First-principles data

Formula	Symmetry	System	Method	Remark	Result
WS₂ (tungsten(IV) sulfide)	#194	biaxial ε∥ = +2.4%, (0001) plane	GFN1-xTB (tight binding)	-	elastic strain energy 13.94 meV per atom; average in-plane stress (σxx + σyy)/2 (tensile > 0) 5.248 GPa
TaNbN2	P-6	+2.25% shear strain between [11-20] and [1-100]	MACE-MPA-0 (machine-learned potential)	-	elastic strain energy 1.408 meV per atom; shear stress σs 1.743 GPa
MoPt₂	#71	biaxial ε∥ = -1.2%, (001) plane	PET-OMAD-S (machine-learned potential)	-	elastic strain energy 7.572 meV per atom; average in-plane stress (σxx + σyy)/2 (tensile > 0) -6.905 GPa
Ta2Nb2AsP3	Cm	+1.2% biaxial strain in the (010) plane	DFT-PBEsol	-	elastic strain energy 4.348 meV per atom; average in-plane stress (σxx + σyy)/2 (tensile > 0) 3.799 GPa
Au₄InAg	#146	biaxially strained by +2% in the (0001) plane, cell otherwise fixed	SevenNet-l3i5 (machine-learned potential)	-	elastic strain energy 9.311 meV per atom; average in-plane stress (σxx + σyy)/2 (tensile > 0) 3.741 GPa
Cu₆Ir₃Pt	#187	biaxial ε∥ = -2.4%, (0001) plane	DFT-PBEsol	doubtful	elastic strain energy 24.03 meV per atom
KLiTa₂O₆	#146	uniaxially strained by +1% along [0001]	DFT-PBEsol	-	elastic strain energy 0.671 meV per atom; longitudinal stress in uniaxial tension (+) or compression (−) 2.024 GPa
AuAgHg2	Pmm2	-1.5% biaxial strain in the (001) plane	vdW-DF-cx	doubtful: it includes the strain energy of another functional's geometry	elastic strain energy 4.529 meV per atom
WMoS4	-	sheet, +4% biaxial strain in its plane	DFT-r2SCAN	-	elastic strain energy 48.55 meV per atom; mean normal membrane stress (tension positive) 6.302 N/m
ordered GaP₀.₅As₀.₅	#8	biaxial ε∥ = -2%, (100) plane	GFN1-xTB (tight binding)	-	elastic strain energy 7.584 meV per atom; average in-plane stress (σxx + σyy)/2 (tensile > 0) -2.654 GPa
SiO₂ (silicon(IV) oxide)	#180	biaxial ε∥ = -3%, (10-10) plane	MACE-MPA-0 (machine-learned potential)	-	elastic strain energy 16.98 meV per atom; average in-plane stress (σxx + σyy)/2 (tensile > 0) -6.498 GPa
In4Te2SeS	P3m1	-4.5% biaxial strain in the (0001) plane	PBE+D3(BJ)	doubtful	elastic strain energy 29.82 meV per atom